Calculated properties

With PBEsol on HSE06 geometries, we obtain for a Cl-for-O substitution (Cl_O) in monoclinic zirconium(IV) oxide in P21/c (charge +2, spin 1/2, on the O site with 3 Zr at a mean 2.09 Å, about C1 symmetry, nucleus: Zr with 7 O at 2.06 to 2.30 Å and 1 Cl at 2.95 Å, 2.19 Å from the atom with the most spin) (remark: this charge is never the stable one; the isotropic part lacks core polarization) an axial ⁹¹Zr hyperfine coupling b (A∥ = a + 2b) of 0.19 MHz.
With binary-encounter-Bethe (BEB) theory on Hartree-Fock orbitals with an ωB97M-V threshold, we obtain for gaseous Mo(CO)3(CNMe) (name: tricarbonyl(methyl isocyanide)molybdenum) (remark: not checked against measurements; Hartree-Fock's electronic state may differ from DFT's) a total electron-impact ionization cross section at 8 eV of 0.184 Å², a total electron-impact ionization cross section at 10 eV of 1.36 Å², a total electron-impact ionization cross section at 12 eV of 2.44 Å², a total electron-impact ionization cross section at 15 eV of 3.86 Å², a total electron-impact ionization cross section at 20 eV of 7.29 Å² and a total electron-impact ionization cross section at 30 eV of 13.3 Å².
With RPBE ΔSCF on r²SCAN+rVV10 geometries, we obtain for a C atom (bonded to 3 H and C) of intact adsorbed BuNH2 on uncovered (0001) face of ruthenium (adsorption density 0.99 nm⁻²) (remark: not checked against measurements) a core-level C 1s binding-energy shift (relative to C bonded to 3 H and C in gaseous BuNH2, after adding the adsorbate-free surface's work function) of -1.07 eV.
With PBEsol on HSE06 geometries, we obtain for the Zn-Zn pair (Zn_Si–Zn_Si) in elemental silicon (charge -1, spin 1/2, about C2h symmetry, nucleus: Zn with 3 Si at 2.33 to 2.38 Å and 1 Zn at 2.87 Å, part of the defect, 2.38 Å from the atom with the most spin, mean of 2 alike) (remark: probably depends on the cell's size) a quadrupole coupling eQVzz/h of ⁶⁷Zn of 56.3 MHz and a net spin on the atom (in its Voronoi cell) of 0.051 electrons.
With transition-state theory with Eckart tunneling on ωB97M-V//ωB97X-D3(BJ), we obtain for the gas-phase ligand-exchange reaction NbF5 + AlH3 → NbHF4 + AlH2F (remark: not checked against measurements; in ωB97M-V at 300 °C it's limited by collisions, so only an upper bound; overstated, as the saddle lies below the reactants) a log10 of the reaction probability per collision (100 °C, high-pressure limit) of 0.0, a log10 of the reaction probability per collision (200 °C, high-pressure limit) of 0.0, a log10 of the reaction probability per collision (300 °C, high-pressure limit) of 0.0 and a log10 of the reaction probability per collision (400 °C, high-pressure limit) of 0.0.
With rev-vdW-DF2, we obtain for BO* → B* + O* on Si-terminated NbSi2(10-12) (remark: not checked against measurements; the surface itself rearranges) a reaction energy (each species adsorbed separately) of -0.67 eV.
Calculations on an O atom (bonded to 3 In and 1 Ga; 2.84 Å from the defect) at an O vacancy (charge +2; the missing O was bonded to 1 In, 1 Ga and 1 Zn; nearest metals Ga at 2.2 Å, In at 2.3 Å, Zn at 2.3 Å, Zn at 2.7 Å and Zn at 3.2 Å) in amorphous phase of InGaZnO4 (3 K/ps quench) with HSE06 on r²SCAN geometries (remark: such values missed their lab check; a learned potential made the glass) yield a quadrupole coupling C_Q of ¹⁷O of -2.55 MHz.
Calculations on the ligand transfer F* + SiCl4 → Cl* + SiFCl3, which hands Cl to the added Al atom (originally bonded to 5 F; already with 2 Cl in place of as many F) on α-AlF3(01-12) with an added AlF3 monomer (1.92 nm^2 surface supercell) with RPBE//r²SCAN+rVV10 (remark: r2SCAN+rVV10 missed its lab check on barriers; a higher saddle may lie on the way; the barrier may be largely the molecule's release from another site) yield an activation barrier (from the adsorbed state) of 0.85 eV and a transition-state energy (relative to the separated reactants) of 1.37 eV.
With PBEsol on rescaled r²SCAN geometries, we obtain for interstitial P (P_i) diffusion in scandium trialuminide in Pm-3m (remark: not checked against measurements) a migration barrier for diffusion in three dimensions (without zero-point energy) of 1.63 eV and a migration barrier for diffusion in three dimensions (with zero-point energy from r2SCAN) of 1.63 eV.
With detailed balance with unit sticking on r²SCAN+rVV10//rev-vdW-DF2, we obtain for Ni(CO)4 adsorbed on Si-terminated NiSi2(111) (remark: the same calculation in rev-vdW-DF2 missed its lab check on binding energies) a log10 of the desorption rate constant in s⁻¹ (200 °C) of 12.1, a log10 of the desorption rate constant in s⁻¹ (300 °C) of 12.7 and a log10 of the desorption rate constant in s⁻¹ (400 °C) of 13.1.
With binary-encounter-Bethe (BEB) theory on Hartree-Fock orbitals with an ωB97M-V threshold, we obtain for gaseous IrCl2(OH) (name: dichloro(hydroxo)iridium) (remark: not checked against measurements; Hartree-Fock's electronic state may differ from DFT's; a ground state's spin is unsure) a total electron-impact ionization cross section at 70 eV of 12.7 Å², a total electron-impact ionization cross section at 100 eV of 12.5 Å², a total electron-impact ionization cross section at 200 eV of 10.2 Å², a total electron-impact ionization cross section at 500 eV of 6.09 Å² and a total electron-impact ionization cross section at 1000 eV of 3.72 Å².
Calculations on a free-standing (0001) film of 4 cation layers cut from layered hexagonal (P63/mmc) GaN (indexed on a 3.3 × 3.3 × 4.7 Å cell, bare) with r²SCAN+rVV10 (remark: not checked against measurements; rough) yield an energy of a triplet state above the singlet of 4.1 eV.
With HSE06, we obtain for Se on S's site in free-standing monolayer GaS a most stable charge with Fermi level in mid gap of 0.00 e and an only stable charge of 0.00 e.
Calculations on V_N near the interfaces of Si3N4 on polar-terminated Al0.25Ga0.75N (a-Si3N4/Al0.25Ga0.75N(000-1) N-face, interface 2, 4.0 Å into the a-Si3N4, site bonded to 3 Si) with HISS (remark: one site in one model; not converged with the cell's size; the same calculation in HSE06 missed its lab check) yield an effective correlation energy U (charge +2) of -1.04 eV.
Calculations on Ti on Ni's site in MnP-type NiSi in Pnma with PBEsol (remark: not checked against measurements) yield a change in formation energy at a hydrostatic volume change of -1.5% of 147 meV, a change in formation energy at a hydrostatic volume change of +1.5% of -144 meV, a change in formation energy at -2% biaxial strain in the (001) plane of 98 meV, a change in formation energy at +2% biaxial strain in the (001) plane of -158 meV, a change in formation energy at -1% strain under uniaxial stress along [100] of 34 meV and a change in formation energy at +1% strain under uniaxial stress along [100] of -35 meV.
Calculations on the reaction H2* → 2 H* on Al/Ni-terminated NiAl(110) precovered with 12.8 Al per nm² (0.94 nm² cell) with r²SCAN+rVV10//rev-vdW-DF2 (remark: not checked against measurements) yield a reaction energy (each species adsorbed separately) of -0.25 eV.
Calculations on PH3 adsorbed on amorphous Si2N2O functionalized with NH2 at 1.7/nm², OH at 3.4/nm² and NH at 3.4/nm² (supercell area 1.18 nm², p_gas = 10 Pa) with transition-state theory on HSE06-D3(BJ)//r²SCAN+rVV10 (remark: not checked against measurements; one patch of a glass that a learned potential made; the slab has a lower form) yield a log10 of the equilibrium fractional coverage by the intact molecule, ignoring reactions (250 °C) of -7.0.
With r²SCAN+rVV10//PBE0-D3(BJ), we obtain for the gas-phase reaction Ni(Me-amd)2 → Ni(CH3NC(CH3)NCH2) + HMe-amd (HMe-amd: N,N'-dimethylacetamidine, Me-amd: N,N'-dimethylacetamidinate) (remark: the same calculation in ωB97M-V missed its lab check on main-group barriers; the saddle lies below the separated products; a bond opens before this saddle, over an unknown barrier) an activation enthalpy at 298 K (one step) of 193.5 kJ/mol.
Calculations on the gas-phase reaction of Ni(CO)3 with SiH2Cl2 giving the oxidative-addition product Ni(SiH2Cl)Cl(CO)3 with CCSD(T)//ωB97X-D3(BJ) (remark: the same calculation in ωB97M-V missed its lab check on activation energies; a large T1 diagnostic; its basis overbinds saddles with such heavy atoms, so the barrier is probably too low) yield an activation enthalpy at 298 K (from separated reactants, singlet path) of 92.4 kJ/mol.
Calculations on the reaction AsH3(g) + Cl* → AsH2* + HCl(g) (exchange with a surface group; the two bonds swap partners) at a surface Ge atom next to Si on Cl-saturated Si(001)-(2×1) surface (slab area 2.36 nm² per cell) with HSE06-D3(BJ)//r²SCAN+rVV10 with a CCSD(T) cluster correction (remark: not checked against measurements) yield an activation barrier (from the adsorbed state) of 0.96 eV, a transition-state energy (relative to the separated reactants) of 0.78 eV and a reverse barrier (from the adsorbed products) of 0.71 eV.
Calculations on L10 PtZn in P4/mmm (r2SCAN structure) with r²SCAN with spin–orbit coupling yield a product ρλ of resistivity and mean free path (constant mean free path, along a) of 13.2 ×10⁻¹⁶ Ω m², a product ρλ of resistivity and mean free path (constant mean free path, along c) of 8.35 ×10⁻¹⁶ Ω m² and a product ρλ of resistivity and mean free path (constant mean free path, from the conductivity's mean over directions) of 11.1 ×10⁻¹⁶ Ω m².
With ωB97M-V//ωB97X-D3(BJ), we obtain for gaseous AsO(OH)2 (name: dihydroxooxoarsenic) (remark: spin-contaminated) a change in the cation's energy on relaxing from the neutral's geometry of -1.37 eV.
With r²SCAN with half a core hole, we obtain for an O atom (neighbours Zn at 1.87 Å (which has 3 O), Zn at 2.00 Å (5 O), Zn at 2.01 Å (4 O), In at 2.26 Å (6 O); 3.16 Å from the defect) at an O vacancy (charge 0; the missing O was bonded to 1 In and 3 Zn; nearest metals Zn at 1.7 Å, Zn at 1.8 Å, In at 2.0 Å, Zn at 2.4 Å and In at 3.3 Å) in a-InZnO (In:Zn = 1:3) (spectral broadening 1 eV, measured ZnO peak used as the energy calibration standard) (remark: not checked against measurements; a learned potential made the glass) a peak cross-section of the O K-edge absorption (1st of 3 peaks) of 1.13 Mb, a peak cross-section of the O K-edge absorption (2nd of 3 peaks) of 0.84 Mb and a peak cross-section of the O K-edge absorption (3rd of 3 peaks) of 0.80 Mb.
With r²SCAN ΔSCF, we obtain for an O atom (neighbours Ga at 1.93 Å (which has 4 O), In at 2.16 Å (6 O), In at 2.18 Å (5 O), In at 2.41 Å (6 O)) in amorphous In-Ga-Zn oxide (In:Ga:Zn = 2:3:1) (defect-free, quenched sample 2) (remark: not checked against measurements; a learned potential made the glass) a core-level O 1s binding-energy shift (relative to its element's mean in the defect-free film) of 0.09 eV.